YCrPt6 (P4/mmm, no. 123)
functional: N12
remark: doubtful: it includes the strain energy of another functional's geometry
enthalpy of formation: -0.54 eV atom⁻¹

InAl2N2P (P3m1, no. 156)
functional: MS1
remark: doubtful: it includes the strain energy of another functional's geometry
enthalpy of formation: -0.47 eV atom⁻¹

ZrCuSi (P6_3/mmc, no. 194)
functional: GGA-PBEsol
enthalpy of formation: -0.70 eV atom⁻¹

CuZrN2 (P3m1, no. 156)
functional: HSE06 hybrid DFT
enthalpy of formation: -0.47 eV atom⁻¹

K2AcBiS4 (P2/m, no. 10)
functional: PET-MAD-S 1.6 (machine-learned potential)
enthalpy of formation: -1.54 eV atom⁻¹

Nb4RhCu (Cmmm)
functional: PET-MAD-S 1.6 (machine-learned potential)
enthalpy of formation: -0.10 eV atom⁻¹

Mg5Y (P6/mmm, no. 191)
functional: HSE06 hybrid DFT
remark: doubtful: it includes the strain energy of another functional's geometry
enthalpy of formation: -0.02 eV atom⁻¹

CaMgHg2Al2 (P-3m1, no. 164)
functional: TM
remark: doubtful: it includes the strain energy of another functional's geometry
enthalpy of formation: -0.20 eV atom⁻¹

HfVSb (I4/mmm, no. 139)
functional: MS0
enthalpy of formation: -0.45 eV atom⁻¹

Sc6AsP4Bi (C2/m, no. 12)
functional: r2SCAN meta-GGA
enthalpy of formation: -1.49 eV atom⁻¹

AgCu2PSe4 (I-42m)
functional: HSE06 hybrid DFT
enthalpy of formation: -0.26 eV atom⁻¹

BeCdGeO4 (I-4, no. 82)
functional: PBEsol+D3(BJ)
remark: doubtful: it includes the strain energy of another functional's geometry
enthalpy of formation: -1.88 eV atom⁻¹

Ti3Ru4Ni2Al3 (P-3m1, no. 164), P-3m1 configuration, 67% heteroatomic pairs
functional: LAK
remark: doubtful: it includes the strain energy of another functional's geometry
enthalpy of formation: -0.81 eV atom⁻¹

Ti6Ge2Pt (P-62m, no. 189)
functional: AM05
remark: doubtful: it includes the strain energy of another functional's geometry
enthalpy of formation: -0.64 eV atom⁻¹

SnReSe4 (C2/m, no. 12)
functional: DFT-LDA
remark: doubtful: it includes the strain energy of another functional's geometry
enthalpy of formation: -0.12 eV atom⁻¹

CaTaO2 (C2/m, no. 12)
functional: OFR2
enthalpy of formation: -2.12 eV atom⁻¹

TaNi6Ge (P4/mmm, no. 123)
functional: GGA-PBEsol
enthalpy of formation: -0.35 eV atom⁻¹

InMgSb (R3m, no. 160)
functional: PET-OMAD-S (machine-learned potential)
enthalpy of formation: -0.11 eV atom⁻¹

PbMg2Se2Te (P3m1, no. 156)
functional: DFT-LDA
enthalpy of formation: -0.93 eV atom⁻¹

Hf3S3Se2Te (P3m1)
functional: r2SCAN+rVV10
remark: doubtful: it includes the strain energy of another functional's geometry
enthalpy of formation: -1.61 eV atom⁻¹

Ni7Cu3 (C2/m, no. 12)
functional: BEEF-vdW
enthalpy of formation: 0.03 eV atom⁻¹

LaPt (P6_3/mmc, no. 194)
functional: HSE06 hybrid DFT
enthalpy of formation: -1.25 eV atom⁻¹
measured: LaPt (Cmcm): formation enthalpy -1.03 eV/atom (298 K, high temperature calorimetry)

TaMo2 (P6_3/mmc, no. 194)
functional: r2SCAN meta-GGA
enthalpy of formation: 0.07 eV atom⁻¹

ScPtAgAl (F-43m)
functional: r2SCAN meta-GGA
enthalpy of formation: -0.80 eV atom⁻¹